Calculated properties

With HSE06 on r2SCAN geometries, we obtain for an O atom (neighbours Ga at 1.93 Å (which has 4 O), In at 2.16 Å (5 O), In at 2.17 Å (6 O), In at 2.34 Å (6 O); 2.5 Å from the defect) at an O vacancy (charge 0; the missing O was bonded to 3 In and 1 Ga; nearest metals In at 1.8 Å, In at 2.0 Å, In at 2.2 Å, Ga at 2.4 Å and Ga at 3.3 Å) in amorphous InGaZnO4 (remark: such values missed their lab check; a learned potential made the glass; the sign means little, as η is near 1) a ¹⁷O QCC (C_Q) of 3.19 MHz and an asymmetry parameter of the nuclear quadrupole interaction of 1.
With DFT (r2SCAN), we obtain for an O atom (bonded to 3 Ga; 3.39 Å from the defect) at interstitial H (charge +1; as a hydroxyl; nearest metals Ga at 2.4 Å, Ga at 2.5 Å, Ga at 2.6 Å, Ga at 2.7 Å and Ga at 3.2 Å) in amorphous Ga2O3 (remark: such values missed their lab check; a learned potential made the glass) a ¹⁷O QCC (C_Q) of 4.51 MHz and an asymmetry parameter of the nuclear quadrupole interaction of 0.22.
With HSE06 on r2SCAN geometries, we obtain for an O atom (bonded to 2 In and 1 Ga; 3.18 Å from the defect) at an O vacancy holding one H (charge +1; as H on metal; the missing O was bonded to 2 In and 2 Zn; nearest metals Zn at 1.8 Å, Zn at 2.0 Å, In at 2.3 Å, In at 2.6 Å and Ga at 3.4 Å) in a-InGaZnO (In:Ga:Zn = 2:1:1) (remark: such values missed their lab check; a learned potential made the glass) a ¹⁷O QCC (C_Q) of 5.72 MHz.
Calculations on an O atom (neighbours Zn at 2.02 Å (which has 3 O), Zn at 2.10 Å (4 O), Zn at 2.11 Å (5 O), In at 2.17 Å (5 O); 2.53 Å from the defect) at an O vacancy holding two H (charge 0; as two H on metals; the missing O was bonded to 1 In and 3 Zn; nearest metals Zn at 2.1 Å, Zn at 2.1 Å, Zn at 2.3 Å, In at 2.3 Å and Zn at 3.2 Å) in amorphous In-Zn oxide (In:Zn = 1:3) with HSE06 on r2SCAN geometries (remark: such values missed their lab check; a learned potential made the glass) yield a ¹⁷O QCC (C_Q) of 4.94 MHz and an asymmetry parameter of the nuclear quadrupole interaction of 0.55.
With HSE06 on r2SCAN geometries, we obtain for an O atom (bonded to 1 In and 3 Ga at 1.86 to 2.25 Å) in a-InGaZnO (In:Ga:Zn = 1:2:1) (quenched sample no. 3, free of defects) (remark: such values missed their lab check; a learned potential made the glass) a ¹⁷O QCC (C_Q) of 4.66 MHz.